{"compound": "Ba₄SeTe₃", "space_group": "No. 65", "method": "mBEEF", "average volume per atom [Å3/atom]": 42.8}
{"compound": "AlAg₂BTeSe₃", "space_group": "No. 1", "method": "GGA-PBEsol", "ΔEf [eV/atom]": -0.24}